First-principles data

Re on W's site in amorphous W36Si14N50, mean over sites
functional: r²SCAN
remark: a learned potential made the glass
Bader effective charge of Re, positive for electron loss: 0.56 e
volume assigned to rhenium by Bader partitioning of the charge density: 16.2 Å^3
local moment on the Re atom: 0 μB
NN distance around Re: 2.03 Å

nickel monoaluminide (#221), rhenium on the aluminum site (Re<sub>Al</sub>)
functional: r²SCAN
QTAIM atomic charge q(Re): -0.64 e
atomic magnetic moment of rhenium: 0.87 μB
defect relaxation volume: 3.7 Å^3
shortest Re-Ni interatomic distance: 2.51 Å
shortest Re-Al interatomic distance: 2.85 Å

molybdenum monophosphide (#187), Re<sub>i</sub> diffusion
functional: r²SCAN
rhenium Bader net charge in the minimum-energy state: -0.34 e
Re magnetic moment in the lowest-energy configuration: 0 μB
relaxation volume Ω<sub>rel</sub> of the lowest-energy state: 24.9 Å^3
minimum Re-P distance in the ground state: 2.18 Å
minimum Re-Mo distance in the ground state: 2.47 Å

Re at an Ti site in a-Ti<sub>42</sub>Si<sub>8</sub>N<sub>50</sub>, avg. over sites
functional: r²SCAN
remark: a learned potential made the glass
Bader effective charge of Re, positive for electron loss: 0.75 e
volume assigned to rhenium by Bader partitioning of the charge density: 16.1 Å^3
local moment on the Re atom: 0 μB
NN distance around Re: 2.03 Å

one Re atom on free-standing monolayer 1H-MoTe2 with one Te vacancy in the upper face, where it lands from below
functional: r2SCAN+rVV10
Bader effective charge of Re, positive for electron loss: 0.24 e
m<sub>Hirshfeld</sub>(Re): 4.55 μB
total spin moment M<sub>tot</sub>: 7 μB
nearest-neighbour Re–Te distance: 2.74 Å

interstitial Re in amorphous Zr<sub>41</sub>Si<sub>11</sub>N<sub>48</sub>, inserted into the largest voids, then relaxed, average over sites
functional: r²SCAN
remark: a learned potential made the glass
Bader charge of Re at the transition state of the easiest hop: -0.40 e
V<sub>B</sub>(Re) at the TS of the lowest-E<sub>a</sub> hop: 21.1 Å^3
local magnetic moment of Re at the transition state of the lowest-barrier jump: 0.1 μB
nearest-neighbour distance of Re at the saddle point of the lowest-barrier hop: 2.18 Å

Ti<sub>2</sub>CN (#141), Re<sub>i</sub> diffusion, chemically ordered alloy
functional: r²SCAN
rhenium Bader net charge in the minimum-energy state: 0.64 e
Re magnetic moment in the lowest-energy configuration: 0 μB
relaxation volume Ω<sub>rel</sub> of the lowest-energy state: 25.1 Å^3
minimum Re-C distance in the ground state: 1.90 Å
minimum Re-N distance in the ground state: 1.91 Å
minimum Re-Ti distance in the ground state: 2.09 Å

single Re adatom on suspended graphene with a 555-777 divacancy (3 pentagons, 3 heptagons), at its adsorption site
functional: r2SCAN+rVV10
Bader effective charge of Re, positive for electron loss: 1.19 e
m<sub>Hirshfeld</sub>(Re): 1.13 μB
total spin moment M<sub>tot</sub>: 1 μB
nearest-neighbour Re–C distance: 1.94 Å